Simulation summary

crystal; symmetry; functional; result; lab value
HfSn₂O₆; P3̄1m; r2SCANh; volume 12.0 Å³/atom; -
Lu₂NiMnO₆; P2₁/c; r2SCAN; volume 10.4 Å³/atom; -
Nb₂AlC MAX phase; -; r2SCAN+rVV10; "density 6.45 g/cm³; energy above competing phases 3 meV/atom; cohesive energy 6.85 eV/atom; states at Fermi level 0.38 per eV per atom"; density 6.44 g/cm³ (ceramic)
Ca₂PbCl₆; Immm; r2SCAN+rVV10; net magnetic moment 0.00 μB/atom; -